DFT results

HSE06 gives Ba2N2Se [C2/c] a sizes of the largest moments within atomic spheres (N) of 0.26 μB.
HSE06 predicts that VTl2F4 [I4/mmm] has a sizes of the largest moments within atomic spheres (V) of 2.26 μB.
HSE06 predicts that NbTiCrO6 [P4_2nm] has a sizes of the largest moments within atomic spheres (Cr) of 2.45 μB.
HSE06 gives MoK2H7 [C2/c] a sizes of the largest moments within atomic spheres (Mo) of 0.48 μB.